When BaF5OV [Pbcm] is calculated with r²SCAN, the modulus of the vanadium nuclear quadrupole coupling e²Qq/h is 9.47 MHz, the highest nuclear quadrupole resonance frequency of vanadium is 2.03 MHz, the Vzz(O) is -3.70 ×10²¹ V/m², the EFG asymmetry parameter η at the O site is 0.07, the modulus of the oxygen nuclear quadrupole coupling e²Qq/h is 2.29 MHz and the highest nuclear quadrupole resonance frequency of oxygen is 0.687 MHz.
When ScAl [Pbam] is calculated with r²SCAN, the modulus of the aluminum nuclear quadrupole coupling e²Qq/h is 4.10 MHz and the highest nuclear quadrupole resonance frequency of aluminum is 1.17 MHz.
When Ca5Pd2Sb [I4/mcm] is calculated with r²SCAN, the modulus of the antimony nuclear quadrupole coupling e²Qq/h is 36.3 MHz and the highest nuclear quadrupole resonance frequency of antimony is 10.9 MHz.
When Mg2NiIn2 [Ibam] is calculated with r²SCAN, the modulus of the nickel nuclear quadrupole coupling e²Qq/h is 6.98 MHz, the highest nuclear quadrupole resonance frequency of nickel is 3.49 MHz, the Vzz(In) is -10.8 ×10²¹ V/m², the EFG asymmetry parameter η at the In site is 0.37, the modulus of the indium nuclear quadrupole coupling e²Qq/h is 202 MHz and the highest nuclear quadrupole resonance frequency of indium is 33.3 MHz.
We ran r2SCAN+rVV10 on GeKRbSSe2 [C2/m] and found that its modulus of the potassium nuclear quadrupole coupling e²Qq/h is 1.25 MHz, its highest nuclear quadrupole resonance frequency of potassium is 0.625 MHz, its Vzz(Ge) is -7.85 ×10²¹ V/m², its EFG asymmetry parameter η at the Ge site is 0.79, its modulus of the germanium nuclear quadrupole coupling e²Qq/h is 37.2 MHz and its highest nuclear quadrupole resonance frequency of germanium is 5.88 MHz.
When ClH2IO2Sr2 [P3m1] is calculated with r²SCAN, the modulus of the chlorine nuclear quadrupole coupling e²Qq/h is 1.97 MHz and the highest nuclear quadrupole resonance frequency of chlorine is 0.984 MHz.
When B2O6PuSr [R-3] is calculated with r2SCAN+U, the modulus of the boron nuclear quadrupole coupling e²Qq/h is 2.59 MHz, the highest nuclear quadrupole resonance frequency of boron is 1.30 MHz, the Vzz(O) is 5.06 ×10²¹ V/m², the EFG asymmetry parameter η at the O site is 0.95, the modulus of the oxygen nuclear quadrupole coupling e²Qq/h is 3.13 MHz and the highest nuclear quadrupole resonance frequency of oxygen is 0.835 MHz.
When WFeNiIr [I-4m2] is calculated with r²SCAN, the modulus of the nickel nuclear quadrupole coupling e²Qq/h is 5.78 MHz and the highest nuclear quadrupole resonance frequency of nickel is 2.89 MHz.
When CoGa2MnRh2Ti2 [P-4m2] is calculated with r²SCAN, the modulus of the manganese nuclear quadrupole coupling e²Qq/h is 1.85 MHz, the highest nuclear quadrupole resonance frequency of manganese is 0.554 MHz, the Vzz(Co) is -0.12 ×10²¹ V/m², the EFG asymmetry parameter η at the Co site is 0.00, the modulus of the cobalt nuclear quadrupole coupling e²Qq/h is 1.20 MHz and the highest nuclear quadrupole resonance frequency of cobalt is 0.258 MHz.
When AlTiV2O6 [R3] is calculated with r2SCAN+U, the modulus of the titanium nuclear quadrupole coupling e²Qq/h is 1.24 MHz and the highest nuclear quadrupole resonance frequency of titanium is 0.266 MHz.
We ran r²SCAN on MgSSeZn [R3m] and found that its modulus of the zinc nuclear quadrupole coupling e²Qq/h is 2.52 MHz, its highest nuclear quadrupole resonance frequency of zinc is 0.756 MHz, its Vzz(Se) is -7.14 ×10²¹ V/m², its EFG asymmetry parameter η at the Se site is 0.00, its Vzz(S) is 3.33 ×10²¹ V/m² and its EFG asymmetry parameter η at the S site is 0.00.
We ran r2SCAN+U on O4TaTi [Cmmm] and found that its modulus of the tantalum nuclear quadrupole coupling e²Qq/h is 1892 MHz and its highest nuclear quadrupole resonance frequency of tantalum is 392 MHz.
We ran r2SCAN+rVV10 on InScSe3 [Cmc21] and found that its modulus of the indium nuclear quadrupole coupling e²Qq/h is 264 MHz and its highest nuclear quadrupole resonance frequency of indium is 43.8 MHz.
We ran r²SCAN on Au2CuGe [P4/mmm] and found that its modulus of the germanium nuclear quadrupole coupling e²Qq/h is 22.7 MHz and its highest nuclear quadrupole resonance frequency of germanium is 3.78 MHz.
We ran r²SCAN on K3Nb3O6(BO3)2 [P31m] and found that its modulus of the niobium nuclear quadrupole coupling e²Qq/h is 20.4 MHz, its highest nuclear quadrupole resonance frequency of niobium is 3.40 MHz, its Vzz(B) is 2.42 ×10²¹ V/m², its EFG asymmetry parameter η at the B site is 0.00, its modulus of the boron nuclear quadrupole coupling e²Qq/h is 2.38 MHz and its highest nuclear quadrupole resonance frequency of boron is 1.19 MHz.
When Ba2S3SeTi [Immm] is calculated with r2SCAN+rVV10, the modulus of the titanium nuclear quadrupole coupling e²Qq/h is 8.64 MHz, the highest nuclear quadrupole resonance frequency of titanium is 1.82 MHz, the Vzz(Se) is 8.91 ×10²¹ V/m² and the EFG asymmetry parameter η at the Se site is 0.13.